Computed values

Ca3Pd2Sn3 intermetallic (space group No. 12), Mössbauer signal from 119Sn nuclei / r²SCAN / site-averaged isomer shift δ_IS (CaSnO3 or SnO2 reference) 2.03 mm/s
LiRb2AsO4 (space group No. 36) / HSE06 / calculated band gap 5.67 eV